Calculated properties

Crystal & System & Functional & Remark & NQCC C_Q for ¹⁷O [MHz] & η$_Q$ \\
\hline
amorphous InZnO_x (In/Zn = 1/5) & O atom (bonded to 4 Zn; 2.20 Å from the defect) at interstitial H (charge -1; as a hydroxyl; nearest metals Zn at 2.2 Å, Zn at 2.3 Å, Zn at 2.4 Å, Zn at 2.4 Å and Zn at 2.5 Å) & DFT (r2SCAN) & such values missed their lab check; a learned potential made the glass; metals trap two of the electrons, and in HSE06 such forms are almost never as stable as charge +1; includes a lasting rearrangement of the glass & -2.74 & 0.50 \\
a-InGaZnO$_4$ model prepared by cooling at 3 K/ps & O atom (bonded to 1 In and 2 Ga; 3.45 Å from the defect) at interstitial H (charge -1; as a hydroxyl; nearest metals Zn at 2.5 Å, In at 2.5 Å, Zn at 2.5 Å, In at 2.6 Å and Zn at 2.6 Å) & DFT (r2SCAN) & such values missed their lab check; a learned potential made the glass; it may ionize in a larger cell; metals trap two of the electrons, and in HSE06 such forms are almost never as stable as charge +1; includes a lasting rearrangement of the glass & 4.99 & 0.88 \\